DFT results

r2SCAN meta-GGA run on cubic CsBiO3 (space group No. 221) finished: current spin polarization (I_maj − I_min)/(I_maj + I_min) = 1 %, ωp,min over all directions = 2.32 eV, plasma frequency maximized over polarization directions = 2.32 eV, resistivity × mean free path (ρλ) = 32.5 10⁻¹⁶ Ω m², ρλ along the best axis = 32.5 10⁻¹⁶ Ω m², (ρλ)_max (worst axis) = 32.5 10⁻¹⁶ Ω m²
r2SCAN meta-GGA run on orthorhombic AlGe (space group No. 51) finished: current spin polarization (I_maj − I_min)/(I_maj + I_min) = 0.00 %, ωp,min over all directions = 1.78 eV, plasma frequency maximized over polarization directions = 6.49 eV, resistivity × mean free path (ρλ) = 17.5 10⁻¹⁶ Ω m², ρλ along the best axis = 11.7 10⁻¹⁶ Ω m², (ρλ)_max (worst axis) = 105.6 10⁻¹⁶ Ω m²
r2SCAN meta-GGA run on W3Mo (space group Fm-3m) finished: current spin polarization (I_maj − I_min)/(I_maj + I_min) = 0.00 %, ωp,min over all directions = 7.18 eV, plasma frequency maximized over polarization directions = 7.18 eV, resistivity × mean free path (ρλ) = 8.9 10⁻¹⁶ Ω m², ρλ along the best axis = 8.9 10⁻¹⁶ Ω m², (ρλ)_max (worst axis) = 8.9 10⁻¹⁶ Ω m²
r2SCAN meta-GGA run on orthorhombic Pt3Al4Si4 (space group No. 72) finished: current spin polarization (I_maj − I_min)/(I_maj + I_min) = 0.00 %, ωp,min over all directions = 2.04 eV, plasma frequency maximized over polarization directions = 3.96 eV, resistivity × mean free path (ρλ) = 30.0 10⁻¹⁶ Ω m², ρλ along the best axis = 20.7 10⁻¹⁶ Ω m², (ρλ)_max (worst axis) = 58.1 10⁻¹⁶ Ω m²